| Formula | Space group | System | Functional | Result |
|---|---|---|---|---|
| Ca<sub>0.754</sub>Mg<sub>0.246</sub>O | Fm-3m | randomly mixed alloy | r2SCAN | mean nearest-neighbour Ca–O distance 2.36 angstrom; mean nearest-neighbour Mg–O distance 2.26 angstrom |
| Cd<sub>0.875</sub>Cr<sub>0.125</sub>Se | P6<sub>3</sub>mc | randomly mixed alloy | r2SCAN+rVV10 | mean nearest-neighbour Cd–Se distance 2.64 angstrom; mean nearest-neighbour Cr–Se distance 2.52 angstrom |
| Mo(Se<sub>0.75</sub>S<sub>0.25</sub>)<sub>2</sub> | P6<sub>3</sub>/mmc | randomly mixed alloy | r2SCAN+rVV10 | mean nearest-neighbour Mo–Se distance 2.53 angstrom; mean nearest-neighbour Mo–S distance 2.41 angstrom |
| (V<sub>0.25</sub>Cr<sub>0.75</sub>)<sub>2</sub>O<sub>3</sub> | R-3c | randomly mixed alloy | r2SCAN+U | mean nearest-neighbour V–O distance 2.02 angstrom; mean nearest-neighbour Cr–O distance 2.00 angstrom |
| Cu2GeSe0.733S2.267 | Imm2 | random alloy | r2SCAN | mean nearest-neighbour Cu–Se distance 2.41 angstrom; mean nearest-neighbour Cu–S distance 2.28 angstrom; mean nearest-neighbour Ge–Se distance 2.41 angstrom; mean nearest-neighbour Ge–S distance 2.30 angstrom |
| Pb<sub>0.491</sub>Ba<sub>0.509</sub>S | Fm-3m | randomly mixed alloy | r2SCAN+rVV10 | mean nearest-neighbour Pb–S distance 3.05 angstrom; mean nearest-neighbour Ba–S distance 3.14 angstrom |
| LuV<sub>0.25</sub>Ni<sub>0.75</sub>O<sub>3</sub> | Pnma | randomly mixed alloy | r2SCAN+U | mean nearest-neighbour V–O distance 1.90 angstrom; mean nearest-neighbour Ni–O distance 2.03 angstrom |
| Mo(S<sub>0.8835</sub>Te<sub>0.1165</sub>)<sub>2</sub> | P6<sub>3</sub>/mmc | randomly mixed alloy | r2SCAN+rVV10 | mean nearest-neighbour Mo–S distance 2.41 angstrom; mean nearest-neighbour Mo–Te distance 2.70 angstrom |
| Si<sub>0.933</sub>Ir<sub>0.067</sub>C | F-43m | randomly mixed alloy | r2SCAN | mean nearest-neighbour Si–C distance 1.89 angstrom; mean nearest-neighbour Ir–C distance 2.00 angstrom |
| Ni<sub>3</sub>Ge<sub>0.75</sub>Fe<sub>0.25</sub> | Pm-3m | randomly mixed alloy | r2SCAN | mean nearest-neighbour Ni–Ge distance 2.50 angstrom; mean nearest-neighbour Ni–Fe distance 2.49 angstrom |
| MnCo<sub>0.75</sub>Ni<sub>0.25</sub>Si | Pnma | randomly mixed alloy | r2SCAN | mean nearest-neighbour Co–Si distance 2.25 angstrom; mean nearest-neighbour Ni–Si distance 2.27 angstrom |
| GdTi<sub>0.75</sub>Mn<sub>0.25</sub>O<sub>3</sub> | Pnma | randomly mixed alloy | r2SCAN+U | mean nearest-neighbour Ti–O distance 2.03 angstrom; mean nearest-neighbour Mn–O distance 2.15 angstrom |
| YMgAlIn (52.4% In) | P-62m | randomly mixed alloy | r2SCAN | mean nearest-neighbour Y–Al distance 3.18 angstrom; mean nearest-neighbour Y–In distance 3.22 angstrom; mean nearest-neighbour Mg–Al distance 2.88 angstrom; mean nearest-neighbour Mg–In distance 2.93 angstrom |
| Sn(S<sub>0.9445</sub>Te<sub>0.0555</sub>)<sub>2</sub> | P-3m1 | randomly mixed alloy | r2SCAN+rVV10 | mean nearest-neighbour Sn–S distance 2.58 angstrom; mean nearest-neighbour Sn–Te distance 2.85 angstrom |
| CdSeS (51.4% S) | F-43m | randomly mixed alloy | r2SCAN+rVV10 | mean nearest-neighbour Cd–Se distance 2.63 angstrom; mean nearest-neighbour Cd–S distance 2.54 angstrom |
| VAl<sub>2.25</sub>Pt<sub>0.75</sub> | I4/mmm | randomly mixed alloy | r2SCAN | mean nearest-neighbour V–Al distance 2.74 angstrom; mean nearest-neighbour V–Pt distance 2.78 angstrom; mean separation between nearest-neighbor aluminum atoms 2.78 angstrom; mean nearest-neighbour Al–Pt distance 2.70 angstrom; mean separation between nearest-neighbor platinum atoms 2.87 angstrom |
| (Y<sub>0.625</sub>La<sub>0.375</sub>)<sub>2</sub>O<sub>3</sub> | Ia-3 | randomly mixed alloy | r2SCAN | mean nearest-neighbour Y–O distance 2.30 angstrom; mean nearest-neighbour La–O distance 2.42 angstrom |
| (As<sub>0.3665</sub>Sb<sub>0.6335</sub>)<sub>2</sub>Te<sub>3</sub> | R-3m | randomly mixed alloy | r2SCAN+rVV10 | mean nearest-neighbour As–Te distance 2.97 angstrom; mean nearest-neighbour Sb–Te distance 3.07 angstrom |
| Ni0.5Mn0.5MoO4 | P2/c | random alloy | r2SCAN+U | mean nearest-neighbour Ni–O distance 2.08 angstrom; mean nearest-neighbour Mn–O distance 2.14 angstrom |
| (Y<sub>0.125</sub>Gd<sub>0.875</sub>)<sub>2</sub>O<sub>3</sub> | Ia-3 | randomly mixed alloy | r2SCAN | mean nearest-neighbour Y–O distance 2.29 angstrom; mean nearest-neighbour Gd–O distance 2.32 angstrom |
| B<sub>0.967</sub>In<sub>0.033</sub>P | P6<sub>3</sub>mc | randomly mixed alloy | r2SCAN | mean nearest-neighbour B–P distance 1.98 angstrom; mean nearest-neighbour In–P distance 2.34 angstrom |
| (La<sub>0.25</sub>Dy<sub>0.75</sub>)<sub>2</sub>O<sub>3</sub> | Ia-3 | randomly mixed alloy | r2SCAN | mean nearest-neighbour La–O distance 2.41 angstrom; mean nearest-neighbour Dy–O distance 2.30 angstrom |
| (Ti<sub>0.75</sub>Cr<sub>0.25</sub>)<sub>2</sub>GeC | P6<sub>3</sub>/mmc | randomly mixed alloy | r2SCAN | mean nearest-neighbour Ti–C distance 2.11 angstrom; mean nearest-neighbour Cr–C distance 2.05 angstrom |
| Ba<sub>4</sub>GeAs<sub>2</sub>P<sub>2</sub> | P-43n | randomly mixed alloy | r2SCAN+rVV10 | mean nearest-neighbour Ge–As distance 2.49 angstrom; mean nearest-neighbour Ge–P distance 2.37 angstrom |
| Hf0.75Zr0.25B2 | P6/mmm | random alloy | r2SCAN | mean nearest-neighbour Hf–B distance 2.52 angstrom; mean nearest-neighbour Zr–B distance 2.53 angstrom |
| (Ti<sub>0.75</sub>Nb<sub>0.25</sub>)<sub>2</sub>GaC | P6<sub>3</sub>/mmc | randomly mixed alloy | r2SCAN | mean nearest-neighbour Ti–C distance 2.12 angstrom; mean nearest-neighbour Nb–C distance 2.16 angstrom |
| ZrGe<sub>0.35</sub>Si<sub>0.65</sub>O<sub>4</sub> | I4<sub>1</sub>/a | randomly mixed alloy | r2SCAN | mean nearest-neighbour Ge–O distance 1.76 angstrom; mean nearest-neighbour Si–O distance 1.65 angstrom |
| Cu<sub>2</sub>Si<sub>0.5</sub>Ge<sub>0.5</sub>Se<sub>3</sub> | Cc | randomly mixed alloy | r2SCAN | mean nearest-neighbour Si–Se distance 2.33 angstrom; mean nearest-neighbour Ge–Se distance 2.43 angstrom |
| Nb<sub>5</sub>Se<sub>2</sub>Sb<sub>2</sub> | I4/m | randomly mixed alloy | r2SCAN | mean nearest-neighbour Nb–Se distance 2.71 angstrom; mean nearest-neighbour Nb–Sb distance 2.84 angstrom |
| Ni<sub>0.733</sub>Ru<sub>0.267</sub>Al | Pm-3m | randomly mixed alloy | r2SCAN | mean nearest-neighbour Ni–Al distance 2.50 angstrom; mean nearest-neighbour Ru–Al distance 2.53 angstrom |
| SnS0.9Se0.1 | Pnma | random alloy | r2SCAN+rVV10 | mean nearest-neighbour Sn–S distance 2.64 angstrom; mean nearest-neighbour Sn–Se distance 2.75 angstrom |
| Ba<sub>1.476</sub>Ca<sub>1.524</sub>SnO | Pm-3m | randomly mixed alloy | r2SCAN+rVV10 | mean nearest-neighbour Ba–O distance 2.71 angstrom; mean nearest-neighbour Ca–O distance 2.45 angstrom |